Computed values

Within HSE06+D3(BJ)//r²SCAN+rVV10, a 2-atom Mn cluster on bare Si(100), with buckled dimers (p(2×2)) (lowest form found, unreacted with the surface) (remark: the same calculation in r2SCAN+rVV10 missed its lab check) is found to have a binding energy per atom against free atoms (positive if bound) of 2.66 eV.